{"compound": "calcium aluminum antimonide Ca3AlSb3", "space_group": "Pnma", "method": "r²SCAN+rVV10", "u_rms(Ca) along a at 298 K [Å]": 0.109, "root mean square displacement (RMSD) of Ca along the crystallographic b axis at 298 K [Å]": 0.110, "root-mean-square displacement of calcium along the c axis at 298 K [Å]": 0.113, "u_rms(Al) along a at 298 K [Å]": 0.103, "root mean square displacement (RMSD) of Al along the crystallographic b axis at 298 K [Å]": 0.097, "root-mean-square displacement of aluminum along the c axis at 298 K [Å]": 0.107}
{"compound": "Rb2O2H2SeCl4", "space_group": "Cmc21", "method": "DFT-r2SCAN", "u_rms(Rb) along a at 298 K [Å]": 0.192, "root mean square displacement (RMSD) of Rb along the crystallographic b axis at 298 K [Å]": 0.180, "root-mean-square displacement of rubidium along the c axis at 298 K [Å]": 0.174, "u_rms(O) along a at 298 K [Å]": 0.209, "root mean square displacement (RMSD) of O along the crystallographic b axis at 298 K [Å]": 0.197, "root-mean-square displacement of oxygen along the c axis at 298 K [Å]": 0.169}